Simulation summary

Gd₂PuO₆ [Immm, No. 71] was studied in r²SCAN, where its hole effective density of states (Nv) at 300 K equals 6.1e+19 per cm³, its energy separation to the next valence band of the same spin equals 0.36 eV and its energy offset to the valence-band maximum of the other spin channel equals 0.68 eV.